Calculated properties

formula	symmetry	system	functional	strain normal to the (110) plane [%]
In2Al5As7	I-4m2	-3% biaxial strain in the (110) plane	GGA-PBEsol	3.009